{"formula": "barium calcium nitride (BaCaN12)", "sg": "#6", "xc": "r²SCAN", "max. Γ phonon freq. (computed cell) [cm-1]": 2225}
{"formula": "CsScS2O8", "sg": "#164", "xc": "LDA", "atomic volume [A^3/atom]": 15.9}
{"formula": "Hf2GeTiO8", "sg": "#65", "xc": "MACE-MPA-0 (machine-learned potential)", "formation enthalpy [eV atom⁻¹]": -3.04}
{"formula": "epsilon-tantalum nitride", "sg": "#189", "case": "under biaxial strain of +0.8% in the (0001) plane", "xc": "HSE06", "minimum optical phonon frequency ω_min at the Γ point (imaginary modes negative) [cm-1]": 152.6}
{"formula": "TiAu4 intermetallic", "sg": "#87", "case": "-0.75% uniaxial deformation along [100]", "xc": "HSE06", "atomic volume [A^3/atom]": 16.9}
{"formula": "Nb2WAlC2", "sg": "P63mc", "xc": "rev-vdW-DF2", "DOS within ~0.4 eV of E_F [states/eV per atom]": 0.403}
{"formula": "yttrium gallium hydride (YGaH6)", "sg": "#166", "case": "+2% (0001) biaxial strain, out-of-plane dimension fixed", "xc": "HISS", "calculated E_gap [eV]": 0.00}
{"formula": "SrZn5 intermetallic", "sg": "#216", "xc": "GGA-PBEsol", "DOS within ~0.2 eV of E_F [states/eV per atom]": 0.365}